First-principles data

gallium nitride, defect pair of a Fe atom occupying a Ga lattice site and a N vacancy, charge +1, spin 5/2, about Cs symmetry, nucleus: Fe with 3 N at 1.93 to 1.94 Å, part of the defect and with the most spin by HSE06 (remark: transition-metal guests' couplings missed their lab check; the orbital term is left out, and may be large) -> principal ⁵⁷Fe hyperfine value (smallest in size) -10.5 MHz, principal ⁵⁷Fe hyperfine value (middle in size) -10.6 MHz, principal ⁵⁷Fe hyperfine value (largest in size) -13.1 MHz, core-polarization part of the isotropic ⁵⁷Fe hyperfine coupling -26.8 MHz